Computed values

| compound | space group | system | functional | result |
|---|---|---|---|---|
| CaLaSe2 | P4/mmm | +0.75% (001) biaxial strain | v2-sregTM | density of states within about 0.2 eV of the Fermi level 0.361 states/eV per atom; mean Fermi velocity 6.798 10⁵ m/s |
| SmB5C | P4mm | - | PBEsol+SOC | density of states within about 0.2 eV of the Fermi level 1.159 states/eV per atom; largest spin moment on one atom 5.455 μB; largest orbital moment on one atom, in size 1.689 μB |